* Si3Ge in the P-4m2 structure with 6.25% substitution of Ge by Mg (7.5×10²⁰ cm⁻³), non-SOC calculation, ordered alloy host at its undoped r2SCAN lattice constants, periodic neutral impurity array: HSE06 on r2SCAN geometries (remark: not checked against measurements; unreliable, as the coarse k-mesh may polarize the carriers falsely; its carriers are neither clearly free nor bound) Ec(minority spin) − Ec(majority spin) 0.012 eV
* cubic BN (F-43m) with Si on 6.25% of the N sites (5.3×10²¹ cm⁻³), periodic array of neutral dopants, at the undoped r2SCAN lattice, site symmetry -43m, no spin-orbit coupling: HSE06 on r2SCAN geometries (remark: not checked against measurements; another form is close in energy, and other methods may prefer it; unreliable, as the coarse k-mesh may polarize the carriers falsely; its carriers are neither clearly free nor bound) Ec(minority spin) − Ec(majority spin) 0.058 eV